Simulation summary

Formula; Symmetry; Case; Method; Work function Φ [eV]
Fe3Sn; P63/mmc; (0001) surface, 8.5 Å film; PBE; 4.52
Cu2NiCo; No. 119; (100)-oriented surface, 3.5 Å thick; PBEsol; 4.85
RuY3; No. 62; (010)-oriented surface, 9.1 Å thick; r2SCAN; 2.69
zinc-blende GaBi; F-43m; (110) surface, 6.8 Å film; WC; 4.11
AgAu5; -; (110) thin film, approximately 8 Å thick, {210} in cubic notation, with platinum replacing the outermost gold; rev-vdW-DF2; 5.51
Cu3Sn; -; (0001) film, about 8 Å thick, with Rh for the outermost Sn; PBE; 4.86
orthorhombic NiMo2B2; -; (010)-oriented surface, 9.0 Å thick; r2SCAN; 5.15
Sn2GeBi3Sb3Se12; -; sheet; PBEsol; 5.52
BiAs; No. 12; (100)-oriented surface, 10.8 Å thick; PBEsol; 4.31
MoP; No. 187; (11-20)-oriented surface, 4.8 Å thick; PBEsol; 4.77
FeCl2; No. 166; 2D form, 3 layers thick; LDA; 5.55
AgPb; Pm-3m; (110) surface, 15.5 Å film; revPBE; 3.94